{"formula": "silicon", "sg": "Fd-3m", "case": "periodically ordered alloy containing 1 Mg_Si per 16 Si lattice sites, neutral Si15Mg cell of symmetry F-43m, in tension along [111], other stresses relaxed", "xc": "r2SCAN", "spacing of the Si-Si neighbours stretched most by the load at 12.5% strain in tension [Å]": 2.651, "spacing of the Si-Si neighbours stretched most by the load at 15% strain in tension [Å]": 2.741, "spacing of the Si-Si neighbours stretched most by the load at 17.5% strain in tension [Å]": 2.872, "spacing of the Si-Si neighbours stretched most by the load at 20% strain in tension [Å]": 3.038}